Calculated properties

formula & symmetry & case & method & theoretical bandgap energy [eV] \\
\hline
tetragonal Ba1 Sr1 Te2 & P4/mmm, No. 123 & - & GGA-PBEsol & 1.45 \\
orthorhombic Al4 Ba1 Ca1 Se4 Te4 & C222, No. 21 & - & B1WC & 2.97 \\
tetragonal Bi1 In2 Ti5 (100) surface & I4/mmm, No. 139 & 10.4 Å thick & HSE & 0.00 \\
tetragonal Au3 Nb2 (110) surface & I4/mmm, No. 139 & 8.1 Å thick & HSEsol & 0.00 \\